{"compound": "α-cristobalite SiO2(101) with 4.9 Q3 silanols (single Si-OH) per nm²", "system": "reaction Mo(CO)6 → Mo(CO)5* + CO (neutral ligand's displacement), 1.63 nm² supercell", "method": "transition-state theory on HSE06-D3(BJ)//r2SCAN+rVV10", "remark": "not checked against measurements", "log₁₀ of the rate of crossing the barrier from the gas, per free site, in s⁻¹, at p = 1 Torr and T = 100 °C": -9.6, "log₁₀ of the rate of crossing the barrier from the gas, per free site, in s⁻¹, at p = 1 Torr and T = 200 °C": -7.4, "log₁₀ of the rate of crossing the barrier from the gas, per free site, in s⁻¹, at p = 1 Torr and T = 300 °C": -5.9, "log₁₀ of the rate of crossing the barrier from the gas, per free site, in s⁻¹, at p = 1 Torr and T = 400 °C": -4.8, "log₁₀ of the first-order rate constant for reaction from the adsorbed state, in s⁻¹, at 100 °C": -5.1, "log₁₀ of the first-order rate constant for reaction from the adsorbed state, in s⁻¹, at 200 °C": -1.3}
{"compound": "hydrogen-passivated silicon (001) 2×1 surface having SB steps without rebonded edge atoms", "system": "reaction Si3H8(g) + H* → Si2H5* + SiH4(g) (exchange with a surface group; the molecule's Si atom gives one of its own H atoms to the leaving group, and takes the surface's) at a surface Si atom at a step's edge, 4.73 nm² supercell", "method": "transition-state theory on HSE06-D3(BJ)//r2SCAN+rVV10", "remark": "not checked against measurements", "log₁₀ of the rate of crossing the barrier from the gas, per free site, in s⁻¹, at p = 1 Torr and T = 400 °C": -6.8, "log₁₀ of the rate of crossing the barrier from the gas, per free site, in s⁻¹, at p = 1 Torr and T = 600 °C": -4.9, "log₁₀ of the rate of crossing the barrier from the gas, per free site, in s⁻¹, at p = 1 Torr and T = 800 °C": -3.6, "log₁₀ of the rate of crossing the barrier from the gas, per free site, in s⁻¹, at p = 1 Torr and T = 1000 °C": -2.7, "log₁₀ of the first-order rate constant for reaction from the adsorbed state, in s⁻¹, at 400 °C": 0.5, "log₁₀ of the first-order rate constant for reaction from the adsorbed state, in s⁻¹, at 600 °C": 3.2}